1. In5Al2N2P5 (Imm2), neutral P-on-N antisite (next to 2 Al and 2 In), 28-atom cell, from the pure elements: r²SCAN defect formation energy -0.74 eV
2. NiAg3Cu2Al8 (Pm, monoclinic): GGA-PBEsol mean density of states in a window of roughly ±0.4 eV centred on EF 0.347 states/eV per atom, mixing enthalpy with respect to R3m Ag2CuAl4 and R3m Ni2CuAl4 12.67 meV/atom
3. Ba4In2O (I41/amd), Si substituting for In, 1 in 8: r²SCAN (remark: doubtful: the result may have an error that comes from the set-up or the analysis) mean dopant-site bond length (CN = 12) 3.728 angstrom
4. W6PtAl (Pm-3, cubic): N12-SX calculated band gap Eg 0.00 eV
5. ordered Hf0.2Zr0.4Ti0.4N (Immm, orthorhombic): GGA-PBEsol minimum optical phonon frequency ω_min at the Γ point (imaginary modes negative) 129.5 cm⁻¹
6. ordered In0.4Ga0.6Sb (F222, orthorhombic), mercury atom occupying a gallium lattice site (site 2 of 2), on 1 of 9 sublattice sites: r²SCAN substitution energy 0.95 eV
7. La9In3N2 (P-3m1, trigonal), oxygen atom occupying a nitrogen lattice site, on 1 of 4 sublattice sites: r2SCAN+D4 mean density of states in a window of roughly ±0.4 eV centred on EF 0.817 states/eV per atom
8. ordered Hf0.5Zr0.5B2 (P6/mmm, hexagonal), titanium atom occupying a zirconium lattice site, on 1 of 4 sublattice sites: HSE substitution energy 0.26 eV
9. La2CoSi (R3m, rhombohedral): r²SCAN mean density of states in a window of roughly ±0.4 eV centred on EF 1.060 states/eV per atom
10. Ca3Cu2Ni2As4 (P-3m1, trigonal), neutral copper-on-arsenic antisite (4-fold site), 33 atoms per supercell: GGA-PBEsol mean density of states in a window of roughly ±0.4 eV centred on EF 0.401 states/eV per atom
11. Au2Ag8Zn (C2/m, monoclinic): r²SCAN a-axis lattice constant 14.76 angstrom, length of lattice vector b 4.074 angstrom, unit-cell parameter c 6.467 angstrom, volumetric mass density 11.71 g/cm3, average distance from each atom to its closest neighbor 2.856 angstrom, angle between the a and c axes of the conventional cell 105.3 degrees
12. Hf2Pt9Ga (P4/mmm), neutral Pt-on-Hf antisite, 24-atom cell, from the pure elements: GGA-PBEsol defect formation energy 5.06 eV
13. NiAgF2 (R-3m), (11-20) surface, 5.8 Å film: AM05 magnetic moment 0.45 Bohr magnetons per atom
14. SrMgCu10 (Pmmm, orthorhombic), neutral copper self-interstitial, 24 atoms per supercell: HSE mean density of states in a window of roughly ±0.4 eV centred on EF 0.271 states/eV per atom
15. MgHf3Pd12 (P4/mmm, tetragonal), gold atom occupying a palladium lattice site (site 1 of 5), on 1 of 24 sublattice sites: GGA-PBEsol substitution energy -0.44 eV
16. Li2PdBr6 (P-31m, trigonal), neutral lithium self-interstitial, 27 atoms per supercell: M05-2X net μ_spin per cell 1 μB, max. atomic spin moment ms 0.160 μB
17. Ga6P3As2Sb (Cm, monoclinic), neutral gallium vacancy defect (site 5 of 6), 36-atom supercell, elemental reference states: mBEEF (remark: doubtful: it includes the strain energy of another functional's geometry) defect formation energy 3.29 eV
18. Zr5Fe4Co (P4/mmm, tetragonal): HSE magnetic moment 0.66 Bohr magnetons per atom
19. Al2SiSe (I-42d, tetragonal), phosphorus atom occupying a silicon lattice site, on 1 of 8 sublattice sites: r²SCAN calculated widest gap in the density of states around EF 1.478 eV, calculated E_gap (HOMO-LUMO) 0.000 eV
20. ordered Ga0.75Al0.25Se0.5S0.5 (P3m1, trigonal), neutral aluminum vacancy defect, 32-atom supercell, elemental reference states: r2SCAN+D4 (remark: doubtful: it includes the strain energy of another functional's geometry) defect formation energy 3.33 eV
21. LaIrGe2 (Cmcm, orthorhombic): r²SCAN a-axis lattice constant 4.402 angstrom, length of lattice vector b 17.25 angstrom, unit-cell parameter c 4.397 angstrom, volumetric mass density 9.480 g/cm3, average distance from each atom to its closest neighbor 2.648 angstrom, smallest interatomic separation 2.407 angstrom
22. CaPd4Ge2 (P42/mnm, tetragonal), lithium atom occupying a palladium lattice site, on 1 of 16 sublattice sites: r2SCAN+rVV10 substitution energy 0.27 eV
23. Ti6C5O (C2/m, monoclinic): r²SCAN mean density of states in a window of roughly ±0.4 eV centred on EF 0.262 states/eV per atom
24. Ba2Sr3Ca4 (C2/m, monoclinic): MACE-MPA-0 (machine-learned potential) cell volume per atom 51.1 Å3/atom
25. tin monosulfide(001) (P4/nmm, tetragonal), d_slab = 11.5 Å: HISS+SOC ionization potential 4.85 eV; vs experiment: SnS (Pnma): ionisation energy = 4.71 eV (single crystal, 300 K, XPS)
26. V4Mo(0001) (R-3m, rhombohedral), d_slab = 17.4 Å: LDA (VWN) calculated band gap Eg 0.00 eV
27. Mg4Ag3In (P4/mmm, tetragonal): OFR2 mean density of states in a window of roughly ±0.4 eV centred on EF 0.272 states/eV per atom
28. Y4SbAsSe2 (P2/m, monoclinic), germanium atom occupying an arsenic lattice site, on 1 of 4 sublattice sites: BEEF-vdW mean density of states in a window of roughly ±0.4 eV centred on EF 0.352 states/eV per atom
29. Li2HgSnTe4 (I-42m, tetragonal), cadmium atom occupying a mercury lattice site, on 1 of 4 sublattice sites: r²SCAN substitution energy -0.75 eV
30. Ru2Cu3Al10 (P-1, triclinic), neutral aluminum vacancy defect (site 1 of 5), 30-atom supercell, elemental reference states: GGA-PBEsol defect formation energy 2.59 eV
31. A15 trimolybdenum silicide, palladium atom occupying a silicon lattice site, on 1 of 8 sublattice sites: rMS-RPBEl (remark: doubtful: it includes the strain energy of another functional's geometry) substitution energy 1.22 eV
32. HfZrIrW3 (R3m, rhombohedral): r²SCAN Debye temperature from elastic constants 299.0 K